According to LC-ωPBE-D3(BJ)/SMD//B3LYP-D4, F⁻-induced cleavage of the Si-C bond of SiF3-CH2NH2 in water (cluster model of an as-deposited or plasma-treated low-k film) (microsolvated by 3 extra waters, 1 mol/L etchant, associative route) (remark: this method missed its lab check; no saddle was found, so a constrained structure stands in for it) has a Gibbs energy of the first transition state relative to the separated reactants (Si-O forms and H transfer, 25 °C) of 47.8 kJ/mol.
According to LC-ωPBE-D3(BJ)/SMD//B3LYP-D4, the reaction of HF2⁻ with SiF3-C6H5 in water that breaks the Si-C bond (cluster model of an as-made or post-plasma low-k film) (microsolvated by 3 extra waters, 1 mol/L etchant, associative route) (remark: this method missed its lab check; no saddle was found, so a constrained structure stands in for it) has a Gibbs energy of the first transition state relative to the separated reactants (Si-F forms, 25 °C) of 33.6 kJ/mol.